DFT results

When AlN(101̄0) with one NH₂ on each top Al and one H on each top N, with adsorbed HBr (molecularly adsorbed at 1.08 per nm²) is calculated with r2SCAN+rVV10 (remark: at best metastable, as a reacted form is lower in r2SCAN+rVV10), the shortest adsorbate-surface Br(ads)···N(surf) contact (non-bonded) is 3.16 Å and the largest Br-H bond length change upon adsorption is 0.009 Å.